Calculated properties

Ca2SiGeO6 [Fm-3m] was studied in HISS (remark: doubtful: the cell and its end members may not have kept one structure), where its formation energy referenced to the Pm-3m phases of CaSiO3 and CaGeO3 equals 1.152 meV/atom.